HSE06 run on Mo₃Ta in Fm3̄m finished: computed energy band gap = 0.00 eV